Computed values

We ran r²SCAN+rVV10 on the potassium zinc tin phosphide K2Zn3SnP4 (C222, no. 21) and found that its magnetic moment is 0.00 μB per atom.
When Nb2AsS10 (P21212, no. 18) is calculated with r²SCAN+D4, the magnetic moment is 0.00 μB per atom.
We ran r²SCAN on La5AsS4 (I4/mmm, no. 139) and found that its magnetic moment is 0.00 μB per atom.
We ran r²SCAN+rVV10 on the terbium nickel boride Tb3Ni13B2 (P6/mmm, no. 191) (remark: 4f moments left out; the magnetic order is undecided) and found that its magnetic moment is 0.00 μB per atom.
We ran r²SCAN on LaPd2Al2 (P4/nmm) and found that its magnetic moment is 0.00 μB per atom.
We ran r²SCAN on the Dy-Hg compound Dy2Hg3 (R-3m, no. 166) (remark: 4f moments left out) and found that its magnetic moment is 0.00 μB per atom.
We ran r²SCAN on Gd2Ti2O5Te2 (I4/mmm, no. 139) (remark: the magnetic order is undecided) and found that its magnetic moment is 0.00 μB per atom.
When CsScTe2 (R-3m) is calculated with HSE, the magnetic moment is 0.00 μB per atom.
We ran r²SCAN on Mn7Si3O14 (P21, no. 4) and found that its magnetic moment is 0.00 μB per atom.
When Na5Cu3HAs4O16 (P-1) is calculated with r²SCAN+U, the magnetic moment is 0.00 μB per atom.
When the Sc-Al compound Sc7Al3 (Immm, no. 71) is calculated with GGA-PBEsol, the magnetic moment is 0.00 μB per atom.
When the Zr-Rh-In compound Zr3Rh3In (Cmcm, no. 63) is calculated with r²SCAN, the magnetic moment is 0.00 μB per atom.
When D03 Fe3Co is calculated with r²SCAN, the magnetic moment is 2.43 μB per atom. In the lab, Fe3Co (phase not stated) shows a saturation moment per atom of 2.5 μB (approximate peak value of Fe-Co alloys near this composition).
When Fe5Pd (Cmmm) is calculated with r²SCAN, the magnetic moment is 2.43 μB per atom.
When the Ni-In-Sn compound Ni3InSn2 (P6/mmm, no. 191) is calculated with GGA-PBEsol, the magnetic moment is 0.00 μB per atom.
We ran r²SCAN on SrSn(PO4)2 (C2/c) and found that its magnetic moment is 0.00 μB per atom.
We ran r²SCAN on the Tm-Sc-In compound TmScIn (P63/mmc, no. 194) (remark: 4f moments left out) and found that its magnetic moment is 0.26 μB per atom.
We ran r²SCAN+rVV10 on CaGeSe2 (Pm, no. 6) and found that its magnetic moment is 0.00 μB per atom.
When the scandium titanium oxide Sc4Ti3O12 (P-1, no. 2) is calculated with r²SCAN, the magnetic moment is 0.00 μB per atom.
We ran r²SCAN on the scandium nickel rhodium silicide ScNiRhSi3 (I4/mmm, no. 139) and found that its magnetic moment is 0.00 μB per atom.
When the lutetium manganese silicide LuMnSi (Pnma, no. 62) is calculated with r²SCAN, the magnetic moment is 0.00 μB per atom.
When the lanthanum tin telluride La2SnTe (C2/c, no. 15) is calculated with HSE, the magnetic moment is 0.00 μB per atom.
When WZ indium phosphide is calculated with r²SCAN+rVV10, the magnetic moment is 0.00 μB per atom.
We ran r²SCAN on Ba3Zr2S7 (I4/mmm) and found that its magnetic moment is 0.00 μB per atom.
We ran r²SCAN+rVV10 on CaCu2O2 (I41/amd) and found that its magnetic moment is 0.00 μB per atom.
When Ca3Al2Si3O12 garnet is calculated with r²SCAN0, the magnetic moment is 0.00 μB per atom.
We ran r²SCAN on Mg3MnRh4 (Im-3m) and found that its magnetic moment is 0.00 μB per atom.
We ran r²SCAN+rVV10 on the praseodymium ruthenium chloride Pr3RuCl3 (Pnma, no. 62) (remark: 4f moments left out; the magnetic order is undecided) and found that its magnetic moment is 0.06 μB per atom.
When the lanthanum nickel silicide La2Ni2Si (Immm, no. 71) is calculated with r²SCAN+rVV10, the magnetic moment is 0.00 μB per atom.
We ran r²SCAN on L11 NiCu (R-3m, no. 166) (remark: the magnetic order is undecided) and found that its magnetic moment is 0.00 μB per atom.
We ran r²SCAN on the Sr-Pt-Zn compound SrPtZn4 (P-6m2, no. 187) and found that its magnetic moment is 0.00 μB per atom.
When corundum-type In2O3 (R-3c) is calculated with r²SCAN, the magnetic moment is 0.00 μB per atom.